Calculations on monoclinic Mg₄SrO₅ (C2/m) with DFT (r2SCAN) yield an O–neighbour distance averaged over the 6 closest atoms of 2.237 Å.
With DFT (r2SCAN), we obtain for La8Se3O (Cm) an O–neighbour distance averaged over the 6 closest atoms of 2.623 Å and a Se–neighbour distance averaged over the 6 closest atoms of 3.001 Å.
With hybrid DFT (HSE06), we obtain for monoclinic Ra₂Rb₂SO₂ (C2/m) an O–neighbour distance averaged over the 6 closest atoms of 2.834 Å and a S–neighbour distance averaged over the 6 closest atoms of 3.279 Å.
Calculations on monoclinic Sc₆N₃SO₂ (C2/m) with DFT (r2SCAN) yield an O–neighbour distance averaged over the 6 closest atoms of 2.343 Å and a S–neighbour distance averaged over the 6 closest atoms of 2.466 Å.